bare TiN(100), surface Ti atom (bonded to 5 N and H; 0.1 Å below the adsorbate-free surface's top heavy atom) beside intact adsorbed SiHMe3, coverage 0.86 per nm²
functional: r2SCAN on r2SCAN+rVV10 geometries
Bader charge on Ti in the ground state: 1.81 e
Ti Bader charge (core-hole state, incl. hole charge): 1.43 e